Task: estimate the harmonic phonons in HSE06 (as a correction to r²SCAN's) result for GeO₂ in I4₁/amd, #141 (element: Ge).
Answer: one-dimensional root-mean-square displacement of germanium at 0 K (HSE06) 0.032 Å and one-dimensional root-mean-square displacement of germanium at 298 K (HSE06) 0.053 Å

Q: What does DFT-HSE06 give for LiSiP3 in P-421m?
A: The calculated energy gap is 1.50 eV.

Task: estimate the r²SCAN+rVV10 result for BiCdI₂ in P-3m1, #164.
Answer: mean atomic volume 36.9 Å^3/atom

Q: What does r²SCAN+rVV10 give for the (20-1) surface of AgSn2Sb3 in Cc?
A: The surface energy is 0.61 J/m2.